We ran PBEsol ΔSCF on r2SCAN+rVV10 geometries on a surface Ga atom (bonded to 5 O; 4.4 Å below the adsorbate-free surface's top heavy atom) beside reacted H2S (split into SH (on Zn) and H (on O)) on amorphous InGaZnO4 with a surface OH density of 6.9 nm⁻² (θ = 0.86 nm⁻²) (remark: its lab check passed, but had no case like this; one small patch, and a learned potential made the glass; the surface is metastable, as it has a lower form; its calibration, in a metal, may not carry over; other products may be lower) and found that its Ga 2p3/2 core-electron binding energy (CEBE) from the adsorbate-free substrate's vacuum level on a scale anchored to one measured line is 1121.63 eV.

We ran r2SCAN+rVV10 on SiH(NMe2)3 adsorbed on chlorinated monoclinic HfO2(-111), with 2.3 terminal Cl and 6.9 bridging Cl per nm² (coverage 0.76 × 10¹⁴ cm⁻², molecular state) and found that its sum of the net atomic Bader charges over the adsorbate is 0.03 e and its ΔE_vac on adsorption is -0.34 eV.

When polar orthorhombic (Pca21) ZrO2 with 6.25% Si on the cation sites, the dopants filling adjacent cation planes in turn, normal to the b axis (0 GPa, relaxed Zr30Si2O64 supercell, single domain, 1-axis on the long axis, 3-axis on the polarization vector as defined from cubic fluorite) is calculated with r2SCAN+rVV10 (remark: not checked against measurements), the piezoelectric tensor component d33 is -4.7 pm/V, the piezoelectric tensor component d31 is -3.1 pm/V, the piezoelectric tensor component d32 is -1.9 pm/V, the piezoelectric tensor component d15 is -4.2 pm/V, the piezoelectric tensor component d24 is 13.9 pm/V and the film piezoelectric modulus d33,f under substrate clamping, along c is -6.20 pm/V.

We ran r2SCAN+rVV10 on wurtzite-type GaN with indium substituted on 16.7% of the cation sites ((0001) film, in-plane biaxial strain +1%, a single quasi-random Ga40In8N48 configuration) and found that its density is 6.260 g/cm³, its effective polar phonon frequency (⊥ c) is 522 1/cm and its effective polar phonon frequency along c is 502 1/cm.

We ran HSE06 on the fluorine–fluorine complex (F_i–F_i) in bixbyite indium(III) oxide (charge -1, spin 1/2, about C1 symmetry, nucleus: O with 4 In at 2.13 to 2.20 Å, 2.67 Å from the atom with the most spin) and found that its ¹⁷O Fermi contact term is -7.62 MHz, its ¹⁷O axial hyperfine parameter b with A∥ = a + 2b is -8.62 MHz, its ¹⁷O CQ is 1.30 MHz, its asymmetry parameter η is 0.80, its spin density integrated over the atom's Voronoi cell is 0.046 electrons and its spin-up minus spin-down s occupation in the atom's PAW sphere is 0.001 electrons.

When the recoil ejection of Al from the surface of bare Al(100) (kick 50° from the outward normal at a random open azimuth to the Al atom, which has 8 Al-Al bonds to the surface and is outermost, 1.27 nm² cell at 0 K, one trajectory after a recoil of 7.923 eV) is calculated with r2SCAN molecular dynamics, the increase in potential energy at t = 81.27 fs is 3.06 eV, the increase in potential energy at t = 98.91 fs is 3.59 eV and the increase in potential energy at t = 121.01 fs is 3.90 eV.

We ran r2SCAN-D4//ωB97X-D3(BJ) on the abstraction reaction AlH(CH3)2 + H → AlH(CH2)(CH3) + H2 in the gas phase and found that its 298 K reaction enthalpy is -34.8 kJ mol⁻¹.

We ran r2SCAN-D4//ωB97X-D3(BJ) on the gas-phase dissociative electron attachment e⁻ + Hf(iPr)(OMe)3 → Hf(iPr)(OMe)2⁻ + OCH3 (remark: not checked against measurements) and found that its thermodynamic threshold (T = 0 K) is 4.91 eV.

We ran r2SCAN on an In atom (with a share of the trapped electrons; neighbours O at 2.05, 2.25 and 2.35 Å; H at 2.23 Å; nearest metal In at 2.91 Å; 1.71 Å from the defect) at an O vacancy holding one H (charge -1; as H on metal; the missing O was bonded to 3 In and 1 Ga; nearest metals In at 1.7 Å, Ga at 2.2 Å, In at 2.2 Å, Ga at 2.5 Å and Ga at 3.5 Å) in a-InGaO (In:Ga = 2:1) (remark: such values missed their lab check, which had only other elements; a learned potential made the glass; metals trap two of the electrons, and in HSE06 such forms are almost never as stable as charge +1) and found that its ¹¹⁵In quadrupolar coupling constant C_Q is -435 MHz and its electric field gradient asymmetry parameter is 0.79.

We ran r2SCAN with semicore states on an In atom (bonded to 6 O at 2.04 to 2.48 Å) in amorphous In-Ga-Zn oxide (In:Ga:Zn = 1:3:2) (defect-free, quenched sample 1) (remark: such values missed their lab check, which had only other elements; a learned potential made the glass) and found that its ¹¹⁵In quadrupolar coupling constant C_Q is 360 MHz.

When gaseous Ga(SiH3) (name: (silyl)gallium) is calculated with ωB97M-V without VV10//ωB97X-D3(BJ), the electric dipole moment is 1.59 D.

We ran B2GP-PLYP-D3(BJ)//ωB97X-D3(BJ) on the gas-phase ion-pair formation e⁻ + Ni(CO)(CNMe) → Ni(CO)⁺ + CNMe⁻ (as loosely held pieces) + e⁻ (CNMe: methyl isocyanide) (remark: not checked against measurements; the double hybrid and the other functionals disagree) and found that its thermodynamic threshold (T = 0 K) is 11.11 eV.